DFT results

Calculations on the 193Ir Mössbauer effect in monoclinic Sr8IrGa2 in C2/m, monoclinic with DFT (r2SCAN) yield a nuclear quadrupole splitting of Ir of -0.91 mm/s, an iridium electric field gradient (Vzz) of -5.68 ×10²¹ V/m² and an EFG asymmetry parameter η at the Ir site of 0.46.
With DFT (r2SCAN), we obtain for the 197Au Mössbauer effect in hexagonal ZrNiAuAl in P6_3mc, hexagonal a nuclear quadrupole splitting of Au of -0.25 mm/s, a gold electric field gradient (Vzz) of -2.35 ×10²¹ V/m² and an EFG asymmetry parameter η at the Au site of 0.00.
Calculations on the 197Au Mössbauer effect in cubic LaAu4In in F-43m, cubic with DFT (r2SCAN) yield a nuclear quadrupole splitting of Au of -2.29 mm/s, a gold electric field gradient (Vzz) of -21.6 ×10²¹ V/m² and an EFG asymmetry parameter η at the Au site of 0.00.
Calculations on the 193Ir Mössbauer spectrum of La2IrTe in R3m with r2SCAN+rVV10 yield a nuclear quadrupole splitting of Ir of -1.01 mm/s, an iridium electric field gradient (Vzz) of -6.57 ×10²¹ V/m² and an EFG asymmetry parameter η at the Ir site of 0.00.
With r2SCAN+rVV10, we obtain for the 193Ir Mössbauer spectrum of Y6IrTe2 in P-62m a nuclear quadrupole splitting of Ir of 3.88 mm/s, an iridium electric field gradient (Vzz) of 25.1 ×10²¹ V/m² and an EFG asymmetry parameter η at the Ir site of 0.00.
With DFT (r2SCAN), we obtain for the 193Ir Mössbauer spectrum of Ir2PdAl3 in P4/mmm a nuclear quadrupole splitting of Ir of 1.55 mm/s, an iridium electric field gradient (Vzz) of 10.0 ×10²¹ V/m² and an EFG asymmetry parameter η at the Ir site of 0.00.
With DFT (r2SCAN), we obtain for the 197Au Mössbauer effect in orthorhombic Ti6Pd5Au in Cmmm, orthorhombic a nuclear quadrupole splitting of Au of -1.35 mm/s, a gold electric field gradient (Vzz) of -12.8 ×10²¹ V/m² and an EFG asymmetry parameter η at the Au site of 0.02.
With DFT (r2SCAN), we obtain for the 197Au Mössbauer effect in monoclinic Pt3AuZn6 in P2_1/m, monoclinic a nuclear quadrupole splitting of Au of -1.05 mm/s, a gold electric field gradient (Vzz) of -9.86 ×10²¹ V/m² and an EFG asymmetry parameter η at the Au site of 0.07.